Computed values

We ran DFT (PBEsol) on LaSn3P4 in Pm-3m (remark: doubtful: the cell and its end members may not have kept one structure) and found that its energy relative to the composition-weighted average of SnP and LaP in their Fm-3m forms is 115.9 meV/atom.
When La3SnP4 in Pm-3m, No. 221 is calculated with r2SCAN meta-GGA (remark: doubtful: the cell and its end members may not have kept one structure), the energy relative to the composition-weighted average of SnP and LaP in their Fm-3m forms is 106.6 meV/atom.